{"formula": "α-quartz SiO2", "sg": "P3221", "case": "vacancy of O next to a vacancy of O, in its lowest form at each charge", "xc": "DFT-HSE06", "remark": "the supercell may bias an open shell's anisotropy; its two charges lie on unlike sites or axes; not checked against measurements", "(0/-1) charge transition level above the VBM at -1.5% hydrostatic volume change [eV]": 7.267, "(0/-1) charge transition level above the VBM at +1.5% hydrostatic volume change [eV]": 7.166, "ε(0/-1) − E_VBM at -2% biaxial (001) strain [eV]": 7.272, "ε(0/-1) − E_VBM at +2% biaxial (001) strain [eV]": 7.091, "CTL (0/-1) from the valence band edge at -1% strain, [100] uniaxial loading, most favourable orientation [eV]": 7.256, "CTL (0/-1) from the valence band edge at +1% strain, [100] uniaxial loading, most favourable orientation [eV]": 7.227}
{"formula": "HI on Mo(321)", "xc": "detailed balance with unit sticking on optB88-vdW//rev-vdW-DF2", "remark": "the same calculation in rev-vdW-DF2 missed its lab check on binding energies", "log10 k_des (s⁻¹) at 200 °C": 5.3, "log10 k_des (s⁻¹) at 300 °C": 7.0, "log10 k_des (s⁻¹) at 400 °C": 8.1}
{"formula": "4H-SiC", "case": "As_Si–H_i center, 4H polytype, charge +1, spin 1/2, on the quasi-cubic site of Si, about Cs symmetry, nucleus: C with 1 H at 1.13 Å and 3 Si at 1.87 to 1.88 Å, 2.38 Å from the atom with the most spin", "xc": "r2SCAN on HSE06 geometries", "remark": "this charge is never the stable one", "atomic spin population (Voronoi partitioning) [electrons]": 0.064}
{"formula": "amorphous In-Zn oxide (In:Zn = 2:1)", "case": "In atom (neighbours O at 2.01, 2.06, 2.12, 2.25 and 2.29 Å; nearest metal Zn at 3.02 Å; 2.56 Å from the defect) at interstitial H (charge +1; as a hydroxyl; nearest metals Zn at 2.3 Å, In at 2.6 Å, In at 2.7 Å, In at 2.8 Å and In at 2.8 Å)", "xc": "DFT-r2SCAN", "remark": "such values missed their lab check, which had only other elements; a learned potential made the glass", "¹¹⁵In NMR quadrupolar coupling parameter C_Q [MHz]": -288, "asymmetry parameter of the nuclear quadrupole interaction": 0.32}
{"formula": "Ru(0001) (clean surface)", "case": "(ethylcyclopentadienyl)(pyrrolyl)ruthenium adsorbed on a full inhibitor layer of bis(dimethylamino)dimethylsilane (bound by SiMe2(NMe2)2 → SiC6H17N2* + ½ H2; 1.9 per nm²), in-plane cell area 1.57 nm²", "xc": "rev-vdW-DF2//r2SCAN+rVV10", "remark": "not checked against measurements; it binds more strongly between the inhibitors", "E_ads of the molecule (negative = bound) [eV]": -0.64}
{"formula": "low-density non-crystalline InGaZnO4 (mass density 4.75 g/cm³)", "case": "In atom (bonded to 5 O; 3.66 Å from the defect) at interstitial H (charge -1; as a hydroxyl; nearest metals Zn at 2.4 Å, In at 2.7 Å, In at 2.8 Å, Zn at 2.9 Å and In at 2.9 Å)", "xc": "DFT-r2SCAN", "remark": "such values missed their lab check, which had only other elements; a learned potential made the glass; metals trap two of the electrons, and in HSE06 such forms are almost never as stable as charge +1; includes a lasting rearrangement of the glass", "¹¹⁵In NMR quadrupolar coupling parameter C_Q [MHz]": 220, "asymmetry parameter of the nuclear quadrupole interaction": 0.49}
{"formula": "distorted cubic TaN(100), bare, with adsorbed CH3F", "case": "molecular adsorption, coverage 0.65 nm⁻²", "xc": "RPBE", "remark": "the same calculation in r2SCAN+rVV10 missed its lab check; the thin slab distorts; the surface is metastable, as it has a lower form; at best metastable, as a reacted form is lower in r2SCAN+rVV10", "binding energy to the surface (negative if bound) [eV]": -0.08}
{"formula": "amorphous In-Ga-Zn oxide (In:Ga:Zn = 2:1:2)", "case": "Zn atom (neighbours O at 1.97, 1.98, 1.99 and 2.09 Å; nearest metal Zn at 2.89 Å; 4.09 Å from the defect) at interstitial H (charge 0; as H on metal; nearest metals Zn at 1.7 Å, Ga at 3.0 Å, Zn at 3.4 Å, In at 3.4 Å and In at 3.5 Å)", "xc": "DFT-r2SCAN", "remark": "a learned potential made the glass; the structure isn't a minimum in HSE06; the isotropic part lacks core polarization; this form is never the stable one in HSE06", "a_iso(⁶⁷Zn) [MHz]": -2.6, "principal ⁶⁷Zn HFCC (smallest in magnitude) [MHz]": -1.5, "zinc-67 principal hyperfine parameter A of intermediate magnitude [MHz]": -2.6, "largest-magnitude ⁶⁷Zn A-tensor principal component [MHz]": -3.7}
{"formula": "uncovered monoclinic HfO2 (-111)", "case": "reaction Hf* + TaF5(g) → [1 Ta in Hf's place, with 1 F adsorbed]* + HfF4(g) at a top Hf atom (originally bonded to 6 O), 1.31 nm² slab cell", "xc": "RPBE//r2SCAN+rVV10", "remark": "not checked against measurements", "conversion-step reaction energy (negative = exothermic) [eV]": -0.55}
{"formula": "c-In2O3", "case": "point defect Be_In, In site with C2 symmetry, -1 charge state, Be off-center, free-carrier scattering neglected, defect concentration 1×10²⁰ cm⁻³", "xc": "HSE06 (partly with r2SCAN force constants) + T-matrix and Boltzmann transport", "remark": "the same calculation in r2SCAN missed its lab check on dopants that give free carriers; the defect's scattering is probably a little low", "average inverse relaxation time for phonon-defect scattering at 0.5 THz (force-constant change ΔK only) [ns⁻¹]": 0.042, "average inverse relaxation time for phonon-defect scattering at 1 THz (force-constant change ΔK only) [ns⁻¹]": 0.73, "average inverse relaxation time for phonon-defect scattering at 1.5 THz (force-constant change ΔK only) [ns⁻¹]": 4.7, "average inverse relaxation time for phonon-defect scattering at 2 THz (force-constant change ΔK only) [ns⁻¹]": 21, "average inverse relaxation time for phonon-defect scattering at 3 THz (force-constant change ΔK only) [ns⁻¹]": 89, "average inverse relaxation time for phonon-defect scattering at 4 THz (force-constant change ΔK only) [ns⁻¹]": 97}
{"formula": "GdScO3 perovskite", "case": "Pnma phase, (001) film biaxially strained by 0%", "xc": "DD-PBE0 on r2SCAN+rVV10 geometries", "remark": "not checked against measurements; functionals give different space groups; 4f levels left out", "computed E_g [eV]": 6.63}
{"formula": "In-Ga-Zn oxide (amorphous, 5:1:3 metal atomic ratio)", "case": "Zn atom (bonded to 4 O; 3.78 Å from the defect) at an O vacancy holding one H (charge +1; as H on metal; the missing O was bonded to 3 In and 1 Ga; nearest metals Ga at 1.8 Å, In at 2.2 Å, In at 2.3 Å, In at 2.3 Å and In at 3.4 Å)", "xc": "DFT-r2SCAN", "remark": "not checked against measurements; a learned potential made the glass; without the cell's charged background, about 0.2 eV higher per unit of positive charge; with the core hole its sign may differ", "Zn 1s BE shift (initial state only) vs. mean Zn BE of the defect-free film [eV]": 0.28, "Zn 1s binding energy shift without final-state effects, relative to the same atom in the absence of the defect [eV]": 0.05}
{"formula": "an isolated pair of neutral Fe and Kr atoms", "case": "lowest electronic state found, classical scattering by the repulsive part of the potential, by centre-of-mass energy", "xc": "scalar-relativistic MP2", "remark": "not checked against measurements; less sure, as one determinant describes the pair poorly; far from CCSD(T), as second order isn't enough", "σ_m at 100 eV [Å²]": 3.79, "σ_m at 300 eV [Å²]": 2.36, "σ_m at 1000 eV [Å²]": 1.29, "σ_m at 3000 eV [Å²]": 0.650}
{"formula": "N* on Rh(111) with 7.9 pre-adsorbed NH* per nm²", "case": "slab cell with a surface area of 1.01 nm²", "xc": "RPBE//rev-vdW-DF2", "remark": "the same calculation in rev-vdW-DF2 missed its lab check on clean surfaces", "formation energy relative to NH3(g) and H2(g) [eV]": 2.11, "weakening of adsorption relative to the clean surface (positive if weaker) [eV]": 1.34}
{"formula": "Al3Ti(110), Al-terminated: cyclo[CCCHCHCH]* → CCHCHCHC*", "xc": "harmonic transition-state theory on r2SCAN+rVV10//rev-vdW-DF2", "remark": "the same calculation in rev-vdW-DF2 missed its lab check on barriers", "log10(k_f/s⁻¹) at 200 °C": 6.6, "log10(k_f/s⁻¹) at 300 °C": 7.8, "log10(k_f/s⁻¹) at 400 °C": 8.6, "log10 k_r (s⁻¹) for the reverse reaction at 300 °C": 11.0}
{"formula": "GaP", "sg": "F-43m", "case": "slip by 1/2[1-10] on (111), in the glide set", "xc": "HSE06 on r2SCAN geometries", "remark": "not checked against measurements", "γ_usf with in-plane atomic positions held fixed and relaxation along the plane normal [mJ/m²]": 4288}
{"formula": "SiH2Br adsorbed on W(110)", "xc": "optB88-vdW//rev-vdW-DF2", "remark": "the same calculation in rev-vdW-DF2 missed its lab check", "formation energy referenced to gas-phase SiH4, HBr and H2 [eV]": -3.03}
{"formula": "monoclinic Ga2O3", "case": "point defect Zn_i", "xc": "DD-RSH-CAM + a hydrogenic model with r2SCAN's band mass", "remark": "a lower state may be missing; the host's gap may be too wide; this method missed its lab check", "(2+/+) defect level above the top of the valence band [eV]": 5.62, "(2+/+) defect level below the bottom of the conduction band [eV]": 0.12, "(+/0) defect level above the top of the valence band [eV]": 5.71, "(+/0) defect level below the bottom of the conduction band [eV]": 0.03}
{"formula": "the reaction CHCHCC* → C2H2* + C2* on Al/Rh-terminated RhAl(110)", "xc": "rev-vdW-DF2", "remark": "this method missed its lab check", "activation barrier relative to the adsorbed reactant [eV]": 1.47}
{"formula": "surface reaction CH2N(ads) → HCN(ads) + H(ads) on the Mo/N-terminated (001) plane of β-Mo2N", "xc": "optB88-vdW//rev-vdW-DF2", "remark": "the same calculation in rev-vdW-DF2 missed its lab check", "activation barrier relative to the adsorbed reactant [eV]": 0.48}
{"formula": "otherwise clean Si0.75Ge0.25(001)-2×1, strained to the lattice of Si (−1.0%)", "case": "reaction Cl* + H* → HCl(g) (recombinative desorption) at neighbouring atoms of two dimers in one row (Si-Cl and Si-H), 2.36 nm² cell", "xc": "rev-vdW-DF2//r2SCAN+rVV10", "remark": "r2SCAN+rVV10 missed its lab check on barriers; one random arrangement of the alloy; the saddle may be that of another motion", "E_a [eV]": 2.11, "E_a,rev (from adsorbed products) [eV]": 0.09, "overall energy barrier including desorption (largest rise from any state to a later one) [eV]": 2.40}
{"formula": "Si", "case": "point defect Y_Si, 1E20 defects/cm3 of charge -1, Y relaxes away from the ideal site, phonon scattering by carriers not included", "xc": "PBEsol (partly with r2SCAN force constants) + T-matrix and Boltzmann transport", "remark": "the same calculation in r2SCAN missed its lab check on dopants that give free carriers; from a small supercell, whose images affect the defect strongly; rough, as it relaxed to another structure than r2SCAN's; that move may be an artifact of one k-point; rough, as its distortion may be an artifact of one k-point", "average phonon-defect scattering rate at 1 THz due to the mass difference only [ns⁻¹]": 0.17, "average phonon-defect scattering rate at 1.5 THz due to the mass difference only [ns⁻¹]": 1.2, "average phonon-defect scattering rate at 2 THz due to the mass difference only [ns⁻¹]": 6.1, "average phonon-defect scattering rate at 3 THz due to the mass difference only [ns⁻¹]": 140, "average phonon-defect scattering rate at 4 THz due to the mass difference only [ns⁻¹]": 54, "average phonon-defect scattering rate at 6 THz due to the mass difference only [ns⁻¹]": 41}
{"formula": "H2O_ad + O_ad → 2 OH_ad on the mixed Al–Co termination of CoAl(110)", "xc": "rev-vdW-DF2", "remark": "not checked against measurements", "Δ_rE for separately adsorbed species [eV]": -0.51}
{"formula": "gas-phase DEA channel CF3CH=CHF + e⁻ → CHFCHCF2⁻ + F", "case": "parent molecule: (E)-1,3,3,3-tetrafluoropropene", "xc": "PBE0-D3(BJ)//ωB97X-D3(BJ)", "remark": "not checked against measurements", "thermochemical reaction threshold ΔE(0 K) [eV]": 4.12}